{"formula": "Al2PAs", "sg": "R3m", "xc": "PBEsol", "cell volume per atom [A^3/atom]": 21.7}